{"formula": "H-terminated Si(111) (one H per surface Si atom)", "case": "band of the bend of SiH bonded to three Si (6 modes per cell) at the reacting site after the step Si-H* + MoO2Cl2 → Si-MoO2Cl* + HCl, slab model with a cell area of 1.2 nm²", "xc": "PBEsol", "remark": "not checked against measurements; the product may have lower forms; rough, from few k-points", "infrared intensity (per cell, summed over both in-plane directions) [km/mol]": 1800}
{"formula": "the Σ65 (970)[001] symmetric tilt grain boundary in bcc Ta", "xc": "r2SCAN", "remark": "not checked against measurements", "work of cleaving the perfect crystal on the boundary's planes [J/m²]": 5.32}
{"formula": "system of two uncharged Be atoms in free space", "case": "lowest state found, classical two-body scattering using the repulsive portion of V(R), COM collision energy", "xc": "scalar-relativistic PBE0", "remark": "not checked against measurements", "momentum-transfer cross section (at 100 eV) [Å²]": 0.815, "momentum-transfer cross section (at 300 eV) [Å²]": 0.326, "momentum-transfer cross section (at 1000 eV) [Å²]": 0.0938, "momentum-transfer cross section (at 3000 eV) [Å²]": 0.0228}
{"formula": "amorphous InGaZnO4 of low density (4.75 g/cm³)", "case": "O atom (bonded to 2 In and 2 Zn; 3.26 Å from the defect) at interstitial H (charge +1; as a hydroxyl; nearest metals Zn at 2.4 Å, In at 2.5 Å, Zn at 2.8 Å, Zn at 2.9 Å and Ga at 3.2 Å)", "xc": "r2SCAN", "remark": "not checked against measurements; a learned potential made the glass; includes a lasting rearrangement of the glass; without the cell's charged background, about 0.2 eV higher per unit of positive charge; with the core hole its sign may differ", "initial-state O 1s binding-energy shift (relative to its element's mean in the defect-free film) [eV]": 0.14, "initial-state O 1s binding-energy shift (relative to the same atom without the defect) [eV]": 0.03}
{"formula": "Ta2Si", "sg": "I4/mcm, No. 140", "case": "Si(Ta)", "xc": "RPBE + dilute-defect thermodynamics", "remark": "not checked against measurements", "effective formation energy at low temperature (stoichiometric crystal) [eV]": 2.42}
{"formula": "zinc-blende GeSi", "sg": "F-43m", "case": "Mn on Ge's site, ordered model, neutral, 3 unpaired electrons", "xc": "r2SCAN", "remark": "rough, as its electronic state depends on the k-points", "displacement of Mn from the lattice site [Å]": 0.05}
{"formula": "amorphous oxide with a metal composition of In:Ga:Zn = 1:4:1", "case": "Ga atom (bonded to 5 O; 3.62 Å from the defect) at an O vacancy (charge +2; the missing O was bonded to 2 In and 1 Ga; nearest metals Ga at 2.2 Å, In at 2.5 Å, In at 2.6 Å, Ga at 3.1 Å and In at 3.4 Å)", "xc": "r2SCAN", "remark": "such values missed their lab check; a learned potential made the glass", "quadrupole coupling C_Q of ⁷¹Ga [MHz]": 22.2, "field-gradient asymmetry η": 0.30}
{"formula": "ordered InAs0.25P0.75", "sg": "P-43m, No. 215", "case": "N(P), atomically ordered alloy, each species in equilibrium with its pure elemental phase", "xc": "r2SCAN+rVV10 with HSE06 band edges", "remark": "not checked against measurements", "formation energy with Fermi level in mid gap [eV]": 1.34, "most stable charge with Fermi level in mid gap [e]": 0.00}
{"formula": "AlAs", "sg": "F-43m, No. 216", "case": "stretched along [110], otherwise unconstrained", "xc": "PBEsol", "true tensile stress (at 15% tensile strain) [GPa]": 11.0, "true tensile stress (at 17.5% tensile strain) [GPa]": 12.0, "true tensile stress (at 20% tensile strain) [GPa]": 12.3, "true tensile stress (at 22.5% tensile strain) [GPa]": 12.2, "true tensile stress (at 25% tensile strain) [GPa]": 10.1}
{"formula": "gas-phase dissociation MnMe(CO)4⁻ → Mn(CO)4 + CH3⁻", "xc": "ωB97M-V//ωB97X-D3(BJ)", "remark": "not checked against measurements; a ground state's spin is unsure", "dissociation energy at 0 K [eV]": 4.07}
{"formula": "process CH3C(O)OOH + GeHF2(GeH3) → CH3COOH + GeHF2(OGeH3) in the aqueous phase", "case": "1 M undissociated species in pure water, implicit solvent only", "xc": "DLPNO-CCSD(T)/CBS//B3LYP-D4 plus ωB97M-V/SMD solvation", "remark": "checked against only a few measurements", "Gibbs energy of reaction at 25 °C [kJ/mol]": -376.6}
{"formula": "yttrium-doped wurtzite GaN (16.7% of cation sites)", "case": "film orientation (0001), -1% biaxial strain, Ga40Y8N48 simulation cell, one quasi-random structure", "xc": "r2SCAN+rVV10", "remark": "this method missed its lab check", "optical permittivity perpendicular to c": 5.71, "optical permittivity along c": 5.86}